First-principles data

compound; case; theory; remark; barrier height from the adsorbed reactant to the transition state [eV]; transition-state energy relative to the gas-phase reactant [eV]; difference in gas-referenced transition-state energy between the covered and clean surfaces (covered − clean) [eV]
the reaction MoCp(CO)2(NO)* → Mo(cyclo[CCHCHCHCH])(CO)2(NO)* + H* on Mo(321) precovered with 6.6 CO per nm²; 1.67 nm² cell; rev-vdW-DF2; this method missed its lab check on clean surfaces' barriers; 1.78; -3.22; 1.92